According to rev-vdW-DF2, an adlayer of MeCp on Ir(111) (1.03 nm² cell) (remark: a forced packing, past saturation) has a work function (3.9 per nm²) of 3.56 eV and a mean Bader charge per adsorbate (3.9 per nm²) of -0.23 e.
According to a collision-limit estimate on r²SCAN-D4//PBE0-D3(BJ), the gas-phase reaction [AlMe2(SMe)]2 → 2 AlMe2(SMe) (remark: not checked against measurements) has a log10 of an upper bound on the high-pressure rate constant in s⁻¹ (200 °C) of 1.6, a log10 of an upper bound on the high-pressure rate constant in s⁻¹ (300 °C) of 5.0 and a log10 of an upper bound on the high-pressure rate constant in s⁻¹ (400 °C) of 7.3.
At the HSE06 (partly with r²SCAN force constants) + T-matrix and Boltzmann transport level, Hf on Ga's site in zinc-blende GaAs in F-43m (charge +1, no free-carrier scattering) (remark: the same calculation in r2SCAN missed its lab check on dopants that give free carriers; the defect's scattering is probably a little low; from a small supercell, whose images affect the defect strongly) shows a threshold defect concentration (lowering the lattice thermal conductivity at 300 K by 10%) of 5e+18 cm⁻³ and a threshold defect concentration (lowering the lattice thermal conductivity at 300 K by 50%) of 1e+20 cm⁻³.
According to transition-state theory on rev-vdW-DF2//r²SCAN+rVV10, the reaction N-H* + Ru(cymene)(chd) → N-Ru(cymene)(chd·H)* (Ru(cymene)(chd) = (1,3-cyclohexadiene)(p-cymene)ruthenium) on a-Si3N4 surface bearing 4.3 NH2 groups and 4.3 NH groups per nm² (cell footprint 1.16 nm², gas pressure set to 10 Pa) (remark: this method missed its lab check on sticking probabilities; a lower path may exist; crowded by its periodic images; its edge-sharing tetrahedra may be unusually reactive; one patch of a glass that a learned potential made; the product can fall back, so it assumes a further step that takes 1 s; the slab has a lower form) has a log10 of the net rate per site in s⁻¹, ignoring competing reactions (150 °C) of -14.6, a log10 of the net rate per site in s⁻¹, ignoring competing reactions (250 °C) of -14.7, a log10 of the net rate per site in s⁻¹, ignoring competing reactions (350 °C) of -14.7 and a log10 of the net rate per site in s⁻¹, ignoring competing reactions (450 °C) of -14.7.
At the DD-r²SCAN level, the (N(O)–C(O)) defect complex in monoclinic Ga2O3 (global-minimum configuration found for each charge state) (remark: not checked against measurements) shows a lowest principal value of the elastic dipole (positive if it expands the crystal) (charge +1, Fermi level at the valence band top) of -0.9 eV, a middle principal value of the elastic dipole (positive if it expands the crystal) (charge +1, Fermi level at the valence band top) of 10.6 eV and a highest principal value of the elastic dipole (positive if it expands the crystal) (charge +1, Fermi level at the valence band top) of 15.8 eV.
According to HSE06-D3(BJ)//r²SCAN+rVV10, the reaction O-H* + Hf(MeCp)2Me(OMe) → O-Hf(MeCp)2(OMe)* + CH4 (Hf(MeCp)2Me(OMe) = methoxo(methyl)bis(methylcyclopentadienyl)hafnium) at a full inhibitor layer of (dimethylamino)trimethylsilane (bound by SiMe3(NMe2) + H* → SiC3H9* + C2H7N; 2.5 per nm²), less one molecule per cell, on amorphous HfO2 with 6.7 OH per nm² (1.19 nm² cell) (remark: not checked against measurements; a spectator ligand has slipped on or left its metal; an unconfirmed saddle; one patch of a glass that a learned potential made) has a transition-state energy (relative to the separated reactants) of 0.28 eV, an activation barrier (from the adsorbed state) of 1.67 eV and a shift of the transition-state energy by the inhibitor (inhibited less uninhibited surface, each at its best site) of 0.95 eV.
According to r²SCAN-D4//ωB97X-D3(BJ), the electron-induced dipolar dissociation of gaseous HSO2 into O⁻ and S(O)H⁺ (remark: not checked against measurements) has a thermochemical threshold energy at 0 K of 12.78 eV.
At the transition-state theory on rev-vdW-DF2//r²SCAN+rVV10 level, the reaction Ru(chd)(CO)3 → C9H7O3Ru* + H* (by C-H scission; Ru(chd)(CO)3 = tricarbonyl(1,3-cyclohexadiene)ruthenium) at a full inhibitor layer of pyridine (bound by pyridine → pyridine*; 2.5 per nm²) on bare Ru(0001) (1.57 nm² cell, gas at 10 Pa) (remark: not checked against measurements; the inhibitors move aside, over an unknown barrier; with estimated vibrations) shows a log10 of the rate constant of the reaction from the adsorbed state in s⁻¹ (250 °C) of -4.2.
According to PBE0-D3(BJ)/SMD//B3LYP-D4 with 12 explicit outer waters, the loss of H⁺ from [Pt(OH)2(H2O)4]²⁺ to form [Pt(OH)3(H2O)3]⁺ in aqueous solution (remark: the same calculation in ωB97M-V/SMD missed its lab check; the method's mean absolute error on like measurements is 2.2 log units) has a pKa at 25 °C of -2.4.
At the r²SCAN+rVV10 level, one triplet O2 molecule in carbon-bridged OSG (SiCOH) with bridging CH2:O = 1:3 (model Si32C16O48H32) (guest in the most stable position of one cell, its centre 2.33 Å from the nearest atom of the empty glass, nearest guest–host pair O–H at 2.52 Å) (remark: not checked against measurements; the glass is a bond-switching model; the search can miss sites where the gas takes an electron or reacts) shows a solution energy (from the free gas, negative if bound) of -0.26 eV and a zero-point correction to the solution energy of 0.02 eV.
According to DD-RSH-CAM, the point defect Ru(Al) in YAl3N4 in Cm, monoclinic (atomically ordered alloy, substitution at the 2a Wyckoff site, 4 neighbouring N atoms, average site–N distance 1.95 Å) (remark: less sure for a partly filled d or f shell) has a transition level above valence band (0/-1) of 2.85 eV, a transition level below conduction band (0/-1) of 1.41 eV, a transition level above valence band (-1/-2) of 3.73 eV and a transition level below conduction band (-1/-2) of 0.54 eV.
According to PBEsol, the asymmetric 46.4° grain boundary (12 -11 5)/(16 -3 -5) (Σ29) in CsCl-type RuAl (remark: not checked against measurements) has a grain boundary energy of 1.84 J/m².